Computed values

- Mg2RbCl5 (space group Cmcm, No. 63): r²SCAN+rVV10 shifted to the HSE06 gap refractive index at 589 nm (along a) 1.72, refractive index at 589 nm (along b) 1.71, refractive index at 589 nm (along c) 1.72
- MoSnF6 (space group C2/m, No. 12): r²SCAN+U shifted to the HSE06 gap refractive index at 589 nm (at 51° from a) 1.67, refractive index at 589 nm (along b) 1.71, refractive index at 589 nm (at 16° from c) 1.73
- Ca6AsP2Br3 (space group C2/m): r²SCAN+rVV10 shifted to the HSE06 gap refractive index at 589 nm (perpendicular to the ab plane) 2.47, refractive index at 589 nm (along b) 2.59, refractive index at 589 nm (along a) 2.59
- V5KS8 (space group Cm, No. 8): r²SCAN shifted to the HSE06 gap refractive index at 589 nm (along b) 3.09, refractive index at 589 nm (at 37° from c) 3.08, refractive index at 589 nm (at 52° from a) 3.68
- AuFeBr4 (space group P-42c, No. 112): r²SCAN+U+rVV10 shifted to the HSE06 gap refractive index at 589 nm (across c) 2.89, refractive index at 589 nm (along c) 3.28
- RbTlC2O6 (space group C2/c, No. 15): r²SCAN shifted to the HSE06 gap refractive index at 589 nm (along c) 1.71, refractive index at 589 nm (along b) 1.84, refractive index at 589 nm (perpendicular to the bc plane) 1.87
- ZrBaN2 (space group P4/nmm, No. 129): r²SCAN shifted to the HSE06 gap refractive index at 589 nm (across c) 2.94, refractive index at 589 nm (along c) 2.83
- Ba3Zr2S7 (space group P42/mnm): r²SCAN+rVV10 shifted to the HSE06 gap refractive index at 589 nm (across c) 3.01, refractive index at 589 nm (along c) 2.96
- Ca5Si2As6 (space group Pbam, No. 55): r²SCAN shifted to the HSE06 gap refractive index at 589 nm (along a) 3.47, refractive index at 589 nm (along b) 3.58, refractive index at 589 nm (along c) 3.57
- Cs2RbSn2Br7 (space group I4/mmm): r²SCAN+rVV10 shifted to the HSE06 gap refractive index at 589 nm (across c) 2.56, refractive index at 589 nm (along c) 2.32
- NpAg2Na2S4 (space group C2/m, No. 12): r²SCAN shifted to the HSE06 gap refractive index at 589 nm (nearly perpendicular to the ab plane) 2.39, refractive index at 589 nm (along b) 2.61, refractive index at 589 nm (at 7° from a) 2.83
- Pu3PaLi3S8 (space group R-3m, No. 166): r²SCAN shifted to the HSE06 gap refractive index at 589 nm (across c) 2.74, refractive index at 589 nm (along c) 2.37